With PBEsol ΔSCF on r2SCAN geometries, we obtain for an O atom (bonded to 2 Hf at 2.01 to 2.02 Å and 1 Ti at 2.13 Å; 2.9 Å from the defect's centre; 2.1 Å into the monoclinic HfO2(001) from the electrode's outer plane) at interstitial C (0.5 Å outside the electrode's outer plane) in a stack of monoclinic HfO2(001) between Ti3AlC(001) electrodes (remark: atoms' shifts narrowly missed their lab check; one small model of the interface; the stack's own moments are left out) a ΔEB(O 1s) relative to the same atom in the defect-free system of -0.18 eV, an initial-state contribution to the O 1s core-level shift relative to the same atom without the defect of -0.25 eV and a final-state relaxation contribution to the O 1s BE shift vs. the same atom with no defect of 0.07 eV.
With r2SCAN meta-GGA, we obtain for interstitial argon (Ar_i) diffusion in Ti (P6_3/mmc, No. 194) (remark: not checked against measurements) a 3D migration energy barrier Em without zero-point correction of 1.04 eV and a ZPE-corrected migration barrier for 3D diffusion of 1.02 eV.
Calculations on the band of the symmetric Si-C stretch of CH3 bonded to Si (mixed with the bend of NH bonded to two Si; one mode per cell) at the reacting site after the step N-H* + SiMe3(NMe2) → N-SiMe3* + HNMe2 on SiO2(101) (α-cristobalite, 4.9 NH2/nm²) (1.6 nm² supercell) with r2SCAN+rVV10 (remark: one of several forms of this termination; the product may have lower forms; less sure, as it couples to atoms that were held) yield a fraction of the band's vibrational character from the assigned motion of 65 %.
With PBE0-D3(BJ)//ωB97X-D3(BJ), we obtain for the gas-phase protolysis Ir(acac)(cod) + (CH3)2NNH2 → Ir(CH3N(CH3)NH)(cod) + Hacac (Hacac: acetylacetone (enol), acac: acetylacetonate, cod: 1,5-cyclooctadiene) (remark: the same calculation in ωB97M-V missed its lab check on transition metals' reaction enthalpies) an enthalpy change from reactants to products at 298 K of 92.2 kJ mol⁻¹.
With r2SCAN+rVV10//rev-vdW-DF2, we obtain for SiH2Cl adsorbed on Si-terminated Mo3Si(110) precovered with 8.9 Cl per nm² (1.35 nm² surface supercell) (remark: the same calculation in rev-vdW-DF2 missed its lab check on clean surfaces) an E_form (ref. SiH4(g), HCl(g), H2(g)) of -0.07 eV and a coverage-induced change in adsorption energy from the clean surface (positive if weaker) of 1.94 eV.
Calculations on the indium–selenium complex (In_Si–Se_Si) in diamond cubic Si (charge 0, spin 1/2, about C3v symmetry, nucleus: Si with 4 Si at 2.36 Å, 3.71 Å from the atom with the most spin, mean of 6 alike) with PBEsol on HSE06 geometries (remark: probably depends on the cell's size; the isotropic part lacks core polarization) yield an A_iso(²⁹Si) of -14.2 MHz and a b(²⁹Si) (A∥ = a + 2b) of -0.69 MHz.
Calculations on Hf-alloyed CaTiO3 perovskite with 3 Hf on the Ti sublattice per 8 formula units (one quasirandom arrangement, vanishing stress tensor, sp. gr. P1, pseudocubic directions labeled so that a ≤ b ≤ c) with DFT-LDA (remark: the same calculation in r2SCAN+rVV10 missed its lab check; the cell is polar, so this may be a frozen ferroelectric's response) yield a soft-mode frequency along the c axis of 136 cm⁻¹.
Calculations on an N atom (in C9H17N2Zr; bonded to 2 C and Zr; accepting an H bond from O; one of 2 alike) of the adsorbed product of the step O-H* + ZrCp(NMe2)3 → O-Zr(C5H5)(NMe2)2* + HNMe2 on dimerized Ge(100) (2×1) fully covered by OH/H pairs, one per dimer, with the OH groups in line along one side of the row (surface coverage 0.78 nm⁻²) with r2SCAN on r2SCAN+rVV10 geometries (remark: the product may have lower forms) yield a Q_Bader of N (ground state) of -1.28 e, a Bader charge on N in the core-hole state, including the charge of the hole of -1.22 e, a ΔN_Bader of the adsorbate (core-hole state minus ground state, overestimates charge transfer) of 0.16 and a peak-to-peak variation of the initial-state nitrogen 1s shift among like atoms of 0.11 eV.
Calculations on CH3C(CH3)NH adsorbed on Al-terminated NiAl(100) with r2SCAN+rVV10//rev-vdW-DF2 (remark: the same calculation in rev-vdW-DF2 missed its lab check on binding energies) yield a G_ads (harmonic), 10 Pa, 200 °C of -1.27 eV, a G_ads (harmonic), 10 Pa, 300 °C of -0.97 eV and a G_ads (harmonic), 10 Pa, 400 °C of -0.68 eV.
Calculations on an O atom (bonded to 2 Ga and 1 Zn; 2.53 Å from the defect) at an O vacancy holding one H (charge -1; as H on metal; the missing O was bonded to 1 In, 1 Ga and 2 Zn; nearest metals In at 1.6 Å, Ga at 1.6 Å, Zn at 2.5 Å, Ga at 2.9 Å and Zn at 2.9 Å) in amorphous oxide with a metal composition of In:Ga:Zn = 1:1:2 with r2SCAN meta-GGA (remark: such values missed their lab check; a learned potential made the glass; metals trap two of the electrons, and in HSE06 such forms are almost never as stable as charge +1) yield an oxygen-17 quadrupolar coupling C_Q of 3.14 MHz and an EFG tensor asymmetry of 0.44.
With RPBE ΔSCF on r2SCAN+rVV10 geometries, we obtain for a C atom (bonded to 3 H and N; one of 4 alike) of intact adsorbed Zr(NEtMe)4 on Mo(110) (clean surface) (surface coverage 0.65 nm⁻²) (remark: its lab check passed, but had no case like this) an EB(C 1s) (EF = 0, calibrated to one experimental line) of 285.51 eV.
Calculations on an In atom (bonded to 5 O at 2.04 to 2.16 Å) in amorphous indium-gallium oxide (2:1 In:Ga) (non-defective cell, melt-quench realization 3) with LAK on r2SCAN geometries (remark: such values missed their lab check, which had only other elements; a learned potential made the glass) yield a ¹¹⁵In nuclear quadrupole coupling constant (C_Q) of 342 MHz.
With r2SCAN with semicore states, we obtain for an O atom (bonded to 2 Ga and 1 Zn at 1.83 to 1.95 Å) in amorphous Ga-Zn oxide (Ga:Zn = 1:1) (defect-free, quenched sample 8) (remark: such values missed their lab check; a learned potential made the glass) an oxygen-17 quadrupolar coupling C_Q of 5.65 MHz.
Calculations on a free-standing TiO2(110) thin film (rutile, P42/mnm, 6 cation layers) (2×1 supercell, non-passivated, 2 Dy_Ti and 1 V_O in each 38 Å² cell, dopants placed in the outermost cation layer) with one-shot HSE06 on r2SCAN+rVV10 orbitals and geometries (remark: not checked against measurements; includes a lasting rearrangement of the host; the k-mesh can miss a band edge; 4f levels left out) yield an ionization energy of the surface near the dopants of 7.76 eV and an ionization energy at the surface far from the dopants of 8.27 eV.
With r2SCAN meta-GGA, we obtain for lead incorporated on the cerium sublattice in fluorite CeO2 a dNN(Pb–O) at q = +3 of 2.15 Å, a lead displacement from the lattice site in the +3 charge state of 0.44 Å, a dNN(Pb–O) at q = +2 of 2.15 Å, a lead displacement from the lattice site in the +2 charge state of 0.36 Å, a dNN(Pb–O) at q = 0 of 2.32 Å and a lead displacement from the lattice site in the 0 charge state of 0.01 Å.
Calculations on an ordered monolayer of the thiol C12H23F3S (R-SH → RS* + H*, R = 12,12,12-trifluorododecyl, H* on a surface anion) on adsorbate-free rutile-type SnO2(110) (coverage 3.11 molecules nm⁻², 2 per surface cell) with r2SCAN+rVV10 on rev-vdW-DF2 geometries (remark: this kind of calculation missed its lab check; sensitive to the slab's thickness; such changes were mostly too negative) yield a Φ_coated − Φ_uncoated (step in E_vac at zero band bending) of -0.31 eV.